LAK with a full core hole on r²SCAN geometries gives an O atom (neighbours Zn at 1.97 Å (which has 4 O), In at 2.15 Å (4 O), In at 2.22 Å (6 O), In at 2.34 Å (6 O); 2.69 Å from the defect) at an O vacancy (charge +2; the missing O was bonded to 3 In; nearest metals In at 2.0 Å, In at 2.5 Å, In at 3.4 Å, In at 3.5 Å and In at 3.7 Å) in amorphous indium-zinc oxide (2:1 In:Zn) (remark: such values missed their lab check; a learned potential made the glass) a shift of the onset of the O K-edge absorption (relative to the same atom without the defect) of -0.67 eV and a shift of the centroid of the O K-edge absorption (relative to the same atom without the defect) of 0.00 eV.
r²SCAN with a full core hole predicts that an O atom (of a hydroxyl; neighbours In at 2.03 Å (which has 4 O), In at 2.17 Å (6 O); H at 0.969 Å; 0.97 Å from the defect) at interstitial H (charge +1; as a hydroxyl; nearest metals In at 2.4 Å, In at 2.4 Å, In at 3.0 Å, Ga at 3.1 Å and Ga at 3.1 Å) in amorphous In-Ga oxide (In:Ga = 2:1) (remark: such values missed their lab check; a learned potential made the glass) has a shift of the onset of the O K-edge absorption (relative to the same atom without the defect) of 1.34 eV and a shift of the centroid of the O K-edge absorption (relative to the same atom without the defect) of 0.90 eV.